Cleavage through a sheet of P on Si sites in the (111) plane of Si in Fd-3m (7.8 P per nm² or 1 per primitive cell of the plane, neutral cell, cut between atomic planes 2.36 Å apart) was studied in r2SCAN (remark: not checked against measurements), where its change in work of separation per P solute atom vs. the undoped crystal, without surface relaxation equals -1.40 eV, its σ_max of the rigid traction–separation curve equals 17.7 GPa and its relative change in maximum cleavage stress compared with the pristine crystal equals -20.6 %.